Crystal, Symmetry, Case, Theory, Remark, Result
Ba2FePbN6, P4/mmm, -, PBEsol+DMFT, -, largest lasting moment of a d shell in the paramagnet 1.249 μB; largest instantaneous moment of a d shell 2.092 μB
monoclinic Al₂In₂NPAs₂, C2, -, hybrid DFT (HSE06), doubtful: it includes the strain energy of another functional's geometry, energy relative to the Pmm2 order -41.46 meV/atom
K2ZrTiO6, Cm, -0.8% uniaxial strain along [100], hybrid DFT (HSE06), -, mean electron effective mass 1.50 electron masses
CsLi2Cl3, P-4m2, -, SevenNet-0 (machine-learned potential), -, volume 26.1 Å³ per atom
Hf9Pd11, I4/m, at 4 GPa, DFT (PBEsol), -, density of states within about 0.4 eV of the Fermi level 0.717 states/eV per atom
tetragonal CaHF, P4₂22, -, hybrid DFT (HSE06), -, onset of strong absorption (10 per μm) 5.068 eV; reflectance at 589 nm 5.840 %; refractive index at 589 nm 1.637; extinction coefficient at 589 nm 0.000; refractive index at 193 nm 1.950; extinction coefficient at 193 nm 0.342
tetragonal BeHg₄Te₅, I4̄, +1.6% equibiaxial strain in (001), DFT (r2SCAN), -, "energy relative to the unstrained cell 2.337 meV/atom; mean in-plane stress, positive in tension 0.724 GPa"
tetragonal YAu₄Cu₂, I4/mmm, -, PET-OMAD-S (machine-learned potential), -, elastic constant C44 15.05 GPa; Poisson's ratio (Hill average) 0.415; longitudinal speed of sound in a polycrystal 3.433 km/s; transverse speed of sound in a polycrystal 1.305 km/s; elastic Debye temperature 171.2 K
rhombohedral BaLa₂Ir, R3̄m, -0.5% equibiaxial strain in (0001), DFT (r2SCAN), -, lattice constant a 4.270 Å; lattice constant c 31.25 Å; density 6.131 g/cm³; mean distance to the nearest neighbour 3.225 Å; shortest distance from Ir to its first shell of neighbours 2.876 Å; longest distance from Ir to its first shell of neighbours 2.876 Å
Mg4Hg2S5Se, P3m1, -, PET-OMat-S (machine-learned potential), -, bulk modulus 51 GPa
U2O2Cl5, Cmmm, -, DFT (r2SCAN), doubtful, density of states within about 0.2 eV of the Fermi level 0.631 states/eV per atom; spin polarisation near the Fermi level 100 %
hexagonal InBi, P6̄m2, uniaxial [0001] strain of +2%, TM, doubtful: it relaxed to a cell whose proportions differ from the given one's by over 8%, "density of states within about 0.2 eV of the Fermi level 0.532 states/eV per atom; mean Fermi velocity 10.75 10⁵ m/s; energy relative to the unstrained cell 1.975 meV/atom; uniaxial stress, positive in tension 0.927 GPa"